Computed values

Task: estimate the PBEsol result for α-PtTi.
Answer: formation energy -1.0 eV per atom